crystal	symmetry	system	theory	remark	result
intermetallic V2Co2Zn	#127	neutral vanadium-on-Zn antisite, calculated in a cell of 30 atoms	DFT-PBEsol	-	DOS within ~0.4 eV of E_F 0.898 states/eV per atom; spin polarization near E_F 4.04 %; total spin magnetic moment of the cell 2.923 μB; maximum spin magnetic moment on a single atom 1.662 μB
gold copper silicide AuCuSi	#216	-	DFT-PBEsol	doubtful	DOS within ~0.4 eV of E_F 0.387 states/eV per atom
intermetallic Ba2MgAu3Zn4	#115	neutral Ba_{i}, calculated in a cell of 30 atoms	DFT-HSE06	-	DOS within ~0.4 eV of E_F 0.437 states/eV per atom
ordered WVS2.5Te1.5	#6	neutral S_{W} (3-fold site), calculated in a cell of 24 atoms	DFT-r2SCAN	-	DOS within ~0.4 eV of E_F 0.352 states/eV per atom